DFT results

[PBE0-D3(BJ)/SMD//B3LYP-D4] Si–H bond cleavage in Si(SiH₃)₃-H (Si cluster model) by H2O in aqueous solution, no further explicit waters, etchant at 1 mol/L, direct path with no adduct (remark: this method missed its lab check): G_rel of the reactant complex (RC) at 25 °C, with the infinitely separated reactants set to zero = 8.9 kJ mol⁻¹, free energy barrier measured from the isolated reactants at 25 °C for forming Si–O and breaking Si–H with H transfer = 182.5 kJ mol⁻¹, Gibbs free energy change from the separated reactants to the product complex at 25 °C = -15.8 kJ mol⁻¹
[ωB97M-V/SMD//B3LYP-D4] the aqueous cleavage of the Si-O bond of Si(OSiH3)(OH)2-OSiH3 (a cluster model of SiO2) by OH⁻, 1 further explicit water, etchant at 1 mol/L, associative path (remark: this method missed its lab check; with so few waters the separated reactants lie too high, so the etchant seems too reactive): G_rel of the reactant complex (RC) at 25 °C, with the infinitely separated reactants set to zero = -31.6 kJ mol⁻¹, G_rel of the Si–O bond-forming, H-transfer transition state TS1 (25 °C, zero at separated reactants) = 20.0 kJ mol⁻¹, G_rel of the intermediate (adduct, 25 °C, separated reactants as reference) = -29.3 kJ mol⁻¹, Gibbs free energy of TS2 (Si–O bond cleavage) relative to the separated reactants at 25 °C = -1.5 kJ mol⁻¹, Gibbs free energy change from the separated reactants to the product complex at 25 °C = -31.0 kJ mol⁻¹
[ωB97M-V/SMD//B3LYP-D4] aqueous cleavage of the Ge-O bond of Ge(GeH3)2(OH)-OGeH3 (a cluster model of germanium's native oxide) by F⁻, 3 further explicit waters, etchant at 1 mol/L, associative path (remark: this method missed its lab check): G_rel of the reactant complex (RC) at 25 °C, with the infinitely separated reactants set to zero = 28.0 kJ mol⁻¹, Gibbs energy of activation Δ‡G for TS1 measured from the isolated reactants (formation of the Ge-F bond, 25 °C) = 47.7 kJ mol⁻¹, G_rel of the intermediate (adduct, 25 °C, separated reactants as reference) = 38.9 kJ mol⁻¹, ΔG_TS2 (Ge-O breaking + H transfer, T = 25 °C, relative to the free reactants) = 77.1 kJ mol⁻¹, Gibbs free energy change from the separated reactants to the product complex at 25 °C = 60.2 kJ mol⁻¹
[r2SCAN-D4/SMD//B3LYP-D4] Si(OSiH₃)(OH)₂–OH + H₃O⁺(aq) (Si–O acid hydrolysis, SiO₂ cluster model), 3 further explicit waters, etchant at 1 mol/L, associative path (remark: this method missed its lab check; probably too high, as the hydronium must stay beside the bond): G_rel of the reactant complex (RC) at 25 °C, with the infinitely separated reactants set to zero = 21.7 kJ mol⁻¹, G_rel of the Si–O bond-forming, H-transfer transition state TS1 (25 °C, zero at separated reactants) = 64.5 kJ mol⁻¹, G_rel of the intermediate (adduct, 25 °C, separated reactants as reference) = 61.3 kJ mol⁻¹, ΔG_TS2 (Si-O breaking + H transfer, T = 25 °C, relative to the free reactants) = 66.2 kJ mol⁻¹, Gibbs free energy change from the separated reactants to the product complex at 25 °C = 23.2 kJ mol⁻¹